amorphous In-Zn mixed oxide with a molar In-to-Zn ratio of 1:2, Zn atom (bonded to 4 O; 2.92 Å from the defect) at an O vacancy (charge +2; the missing O was bonded to 1 In and 3 Zn; nearest metals Zn at 2.1 Å, Zn at 2.3 Å, In at 2.6 Å, Zn at 2.9 Å and Zn at 2.9 Å)
functional: r2SCAN meta-GGA
remark: not checked against measurements; a learned potential made the glass; without the cell's charged background, about 0.2 eV higher per unit of positive charge; with the core hole its sign may differ
initial-state ΔBE(Zn 1s) vs. the Zn mean in the defect-free film: 0.05 eV
ΔEB(Zn 1s, initial state) with respect to the same site in the defect-free cell: -0.01 eV

amorphous In-Ga-Zn oxide (In:Ga:Zn = 1:1:2), Zn atom (bonded to 4 O; to 5 O without the defect; 2.35 Å from the defect) at an O vacancy with one H 4.3 Å away (charge -1; as H on metal; the missing O was bonded to 2 In and 2 Zn; the metals nearest to the vacant site are In at 1.7 Å, Zn at 1.9 Å, Zn at 2.0 Å, Zn at 2.6 Å and Zn at 3.3 Å)
functional: r2SCAN meta-GGA
remark: not checked against measurements; a learned potential made the glass; it may ionize in a larger cell; metals trap two of the electrons, and in HSE06 such forms are almost never as stable as charge +1; includes a lasting rearrangement of the glass; without the cell's charged background, about 0.2 eV higher per unit of positive charge; with the core hole its sign may differ
initial-state ΔBE(Zn 1s) vs. the Zn mean in the defect-free film: -0.11 eV
ΔEB(Zn 1s, initial state) with respect to the same site in the defect-free cell: 0.14 eV